Q: What does detailed balance with unit sticking on rev-vdW-DF2 give for CH3CCH* on Al-terminated NiAl(100) (remark: this method missed its lab check on binding energies)?
A: The log10 of the desorption rate constant in s⁻¹ (200 °C) is -12.7, the log10 of the desorption rate constant in s⁻¹ (300 °C) is -7.4 and the log10 of the desorption rate constant in s⁻¹ (400 °C) is -3.8.

Q: What does detailed balance with unit sticking on r2SCAN+rVV10//rev-vdW-DF2 give for AlCl on aluminum-terminated D0₂₃-structured ZrAl3(110) (remark: the same calculation in rev-vdW-DF2 missed its lab check on binding energies; some starts fell apart, so it may be short-lived)?
A: The log10 of the desorption rate constant in s⁻¹ (200 °C) is -8.6, the log10 of the desorption rate constant in s⁻¹ (300 °C) is -4.4 and the log10 of the desorption rate constant in s⁻¹ (400 °C) is -1.5.